HISS+SOC gives AuPd2Zr (I4/mmm) (at 5 GPa) a V/N of 16.1 A^3/atom. r²SCAN predicts that CuSr2 (Pnnm) (on the lattice of Sr2Au) has a lowest optical phonon frequency at Γ (imaginary shown as negative) of 31.75 cm-1. PBEsol gives W3Ir (Pm-3n) a density of states within about 0.2 eV of the Fermi energy of 0.945 states/eV per atom, an isotropic shear modulus μ (Hill approximation) of 143.4 GPa, an E_VRH of 377.2 GPa, a C11 of 650.5 GPa, a C12 of 185.2 GPa and a C44 of 102.6 GPa. PBEsol predicts that TlRb4F5 (I4) has a B_0 of 29 GPa. MACE-MPA-0 (machine-learned potential) predicts that anti-Ruddlesden-Popper Sr4Sb2O (I4/mmm) has an isotropic shear modulus μ (Hill approximation) of 26.60 GPa, an E_VRH of 65.65 GPa, a C11 of 81.10 GPa, a C12 of 19.91 GPa, a C13 of 22.48 GPa and a C33 of 78.49 GPa. r²SCAN predicts that Cu2SrO2 (I41/amd) (+1.5% biaxial strain in the (001) plane, other dimensions held) has an elastic strain energy of 2.485 meV/atom and a mean in-plane stress (negative in compression) of 2.088 GPa. PET-OMAD-S (machine-learned potential) predicts that Al4PtIr2 (R-3m) (remark: without LO-TO splitting) has a highest optical phonon frequency at Γ of 364 cm-1. N12 predicts that AgCu (P4/mmm) has a lowest optical phonon frequency at Γ (imaginary shown as negative) of 154.9 cm-1.